Crystal  Space group  Case  Theory  Remark  Result
Y₃Cu₂Zn₄(110)  C2/m, No. 12  7.9 Å film  DFT-r2SCAN  -  density of states N(E) averaged over approximately EF ± 0.2 eV 0.844 states/eV per atom
SrZnGa(100)  Imm2, No. 44  9.2 Å film  BEEF-vdW  -  density of states N(E) averaged over approximately EF ± 0.2 eV 0.560 states/eV per atom
IrNi4  -  (100) film, about 8 Å thick ({310} on the underlying cubic axes), with Cu for the outermost Ni  HISS  -  density of states N(E) averaged over approximately EF ± 0.2 eV 0.260 states/eV per atom; spin polarization near the Fermi level -15.84 %; highest spin magnetic moment among all atomic sites 1.123 Bohr magnetons
AuCu₂(001)  I4₁/amd, No. 141  11.5 Å film  DFT-r2SCAN  -  density of states N(E) averaged over approximately EF ± 0.2 eV 0.257 states/eV per atom
ScHfNi(001)  Pnma, No. 62  15.3 Å film  r2SCAN+rVV10  -  density of states N(E) averaged over approximately EF ± 0.2 eV 0.787 states/eV per atom
Zr₃RhN  -  (110)-oriented film, about 9 Å thick (on the ordered crystal's own axes)  MS0  -  density of states N(E) averaged over approximately EF ± 0.2 eV 0.798 states/eV per atom
TaCrAlC  -  (10-10) film, about 8 Å thick (on the ordered crystal's own axes), with Si for the outermost Al  HISS  -  density of states N(E) averaged over approximately EF ± 0.2 eV 0.231 states/eV per atom; spin polarization near the Fermi level -3.62 %; highest spin magnetic moment among all atomic sites 2.965 Bohr magnetons
ordered Ba₀.₅Sr₀.₂₅Ca₀.₂₅  F-43m, No. 216  -  DFT-PBEsol  -  density of states N(E) averaged over approximately EF ± 0.2 eV 1.558 states/eV per atom; Voigt–Reuss–Hill shear modulus 6.82 GPa; Young's modulus E in the Hill approximation 17.05 GPa; c11 14.62 GPa; c12 9.74 GPa; c44 13.14 GPa
YRuSb2  P4/nmm  (101) surface, 11.8 Å film  DFT (LDA)  -  density of states N(E) averaged over approximately EF ± 0.2 eV 0.446 states/eV per atom
Nb₈V₂Mo  -  (100)-oriented film, about 8 Å thick (on the ordered crystal's own axes), with Ti for the outermost V  DFT-HSE06  -  density of states N(E) averaged over approximately EF ± 0.2 eV 0.878 states/eV per atom
WRh  Pmma  -  DFT (LDA)  -  density of states N(E) averaged over approximately EF ± 0.2 eV 0.717 states/eV per atom; average electron speed at the Fermi level 5.294 10⁵ m/s
Hf₃Ru₂Ni(110)  P4/mmm, No. 123  11.3 Å film  optPBE-vdW  -  density of states N(E) averaged over approximately EF ± 0.2 eV 0.777 states/eV per atom
MoRu(100)  C2, No. 5  3.5 Å film  DFT-PBEsol  -  density of states N(E) averaged over approximately EF ± 0.2 eV 1.108 states/eV per atom
Sc₂CoSiGe  C2/m, No. 12  -  DFT-PBEsol  -  density of states N(E) averaged over approximately EF ± 0.2 eV 0.636 states/eV per atom; Voigt–Reuss–Hill shear modulus 79.98 GPa; Young's modulus E in the Hill approximation 197.5 GPa; νH 0.235; longitudinal acoustic velocity (polycrystalline average) 6.673 km/s; speed of sound (shear waves, polycrystal) 3.929 km/s
Ru2Co3  -  (100) film, about 11 Å thick ({211} on the underlying cubic axes), with Fe for the outermost Ru  DFT-PBEsol  doubtful  density of states N(E) averaged over approximately EF ± 0.2 eV 1.307 states/eV per atom; spin polarization near the Fermi level -16.00 %; highest spin magnetic moment among all atomic sites 2.876 Bohr magnetons
AuAg₈(110)  I4/mmm, No. 139  18.2 Å film  DFT-r2SCAN  -  density of states N(E) averaged over approximately EF ± 0.2 eV 0.248 states/eV per atom
Co₃Zn₂Ge₂(0001)  R-3m, No. 166  19.3 Å film  rVV10  -  density of states N(E) averaged over approximately EF ± 0.2 eV 0.620 states/eV per atom
rhodium metal(0001)  R-3m, No. 166  13.1 Å film  DFT-PBEsol  -  density of states N(E) averaged over approximately EF ± 0.2 eV 1.699 states/eV per atom
Pd₂TeSe₆(0001)  P-31m, No. 162  19.4 Å film  DFT-PBEsol  -  density of states N(E) averaged over approximately EF ± 0.2 eV 0.405 states/eV per atom
YPo(001)  Fm-3m, No. 225  6.2 Å film  DFT-HSE06  -  density of states N(E) averaged over approximately EF ± 0.2 eV 0.549 states/eV per atom
Mg4In3  P63/m  (0001) surface, 5.3 Å film  DFT-PBEsol  -  density of states N(E) averaged over approximately EF ± 0.2 eV 0.511 states/eV per atom
indium bismuthide(11-20)  P-6m2, No. 187  15.4 Å film  optPBE-vdW  -  density of states N(E) averaged over approximately EF ± 0.2 eV 0.450 states/eV per atom
Rh₅Al  -  (101)-oriented film, about 11 Å thick ({331} on the underlying cubic axes), with Co for the outermost Rh  DFT-r2SCAN  -  density of states N(E) averaged over approximately EF ± 0.2 eV 1.007 states/eV per atom; spin polarization near the Fermi level 1.74 %; highest spin magnetic moment among all atomic sites 2.214 Bohr magnetons
SrMgAu₂Ge₂(11-20)  P-3m1, No. 164  8.9 Å film  DFT-PBEsol  doubtful  density of states N(E) averaged over approximately EF ± 0.2 eV 0.476 states/eV per atom
V₅Al₄  I4/mmm, No. 139  -  HISS  -  density of states N(E) averaged over approximately EF ± 0.2 eV 0.345 states/eV per atom
Ga₂Al₃O₈(100)  C2/m, No. 12  4.5 Å film  DFT-r2SCAN  -  density of states N(E) averaged over approximately EF ± 0.2 eV 0.671 states/eV per atom
Hf2TiSi2  P4/mbm  -  DFT-PBEsol  -  density of states N(E) averaged over approximately EF ± 0.2 eV 0.867 states/eV per atom; Voigt–Reuss–Hill shear modulus 105.6 GPa; Young's modulus E in the Hill approximation 257.7 GPa; c11 294.8 GPa; c12 74.19 GPa; c13 106.0 GPa
ScTiP  P4/nmm  -  DFT-HSE06  -  density of states N(E) averaged over approximately EF ± 0.2 eV 0.662 states/eV per atom
Ru₂NiCu(110)  P4/mmm, No. 123  9.0 Å film  DFT-PBEsol  -  density of states N(E) averaged over approximately EF ± 0.2 eV 1.408 states/eV per atom
Au₃Ag₈(100)  C2/m, No. 12  4.4 Å film  DFT-PBEsol  doubtful  density of states N(E) averaged over approximately EF ± 0.2 eV 0.304 states/eV per atom
ScZr₂Ni₂(100)  P4/mbm, No. 127  10.9 Å film  DFT-r2SCAN  -  density of states N(E) averaged over approximately EF ± 0.2 eV 0.859 states/eV per atom
Sr₂NiH₅  I4mm, No. 107  -  optB88-vdW  -  density of states N(E) averaged over approximately EF ± 0.2 eV 0.265 states/eV per atom